When the gas-phase addition MoO₂(acac)2 + NH₃ → Mo(NH₂O)(acac)2(OH) (acac: acetylacetonate) is calculated with PW6B95-D3(BJ) on a saddle from the learned potential OrbMol-v2 (remark: not checked against measurements; DFT didn't confirm this saddle), the E_el(TS) − E_el(separated reactants) for singlet step 2 of 2 is 256.6 kJ/mol.
We ran PBE0-D3(BJ) on a saddle from the learned potential OrbMol-v2 on the vapor-phase oxidative addition (OA) step Pt(CH₃)₂(CO)₂ + N₂H₄ → Pt(CH₃)₂(NH₂)₂(CO)₂ (remark: not checked against measurements; DFT didn't confirm this saddle) and found that its singlet TS electronic energy with respect to the isolated reactants is 334.2 kJ/mol.